Crystal  Space group  Theory  Result
Ni2Sc2Zr3  No. 12  HSE06  density of electronic states g(E) within roughly 0.2 eV on either side of the Fermi level 0.700 states/eV per atom
MoN (molybdenum mononitride)  No. 194  r2SCAN+SOC  density of electronic states g(E) within roughly 0.4 eV on either side of the Fermi level 0.385 states/eV per atom
CaRhZn2  No. 63  r2SCAN+SOC  density of electronic states g(E) within roughly 0.4 eV on either side of the Fermi level 0.418 states/eV per atom
Cs2LiSb  No. 63  HSE06  atomic volume 44.1 Å³ per atom